Simulation summary

crystal, symmetry, system, functional, remark, static dielectric constant
F6 Hg1 Pb1, "R-3, rhombohedral", -, r²SCAN, -, 9.0
O6 Pb1 Sn1 Ti2, "Amm2, orthorhombic", biaxially strained by +1.2% in the (001) plane, GGA-PBEsol, doubtful, 48.3